{"compound": "4H-SiC", "system": "erbium atom occupying a silicon lattice site (Er_Si), 4H structure, k site of the Si sublattice, defect charge +1, 2 unpaired spins, 1E20 defects/cm3, scattering by free electrons and holes omitted", "method": "r²SCAN + T-matrix and Boltzmann transport", "remark": "this method missed its lab check on dopants that give free carriers; leaves out scattering by the defect's spin or reorientation; rough, as its electronic state depends on the k-points; sensitive to a small gap between the defect's levels", "average phonon-defect scattering rate at 2 THz due to the mass difference only [ns⁻¹]": 2.6, "average phonon-defect scattering rate at 3 THz due to the mass difference only [ns⁻¹]": 27, "average phonon-defect scattering rate at 4 THz due to the mass difference only [ns⁻¹]": 360, "average phonon-defect scattering rate at 6 THz due to the mass difference only [ns⁻¹]": 160, "average phonon-defect scattering rate at 8 THz due to the mass difference only [ns⁻¹]": 64, "average phonon-defect scattering rate at 12 THz due to the mass difference only [ns⁻¹]": 66}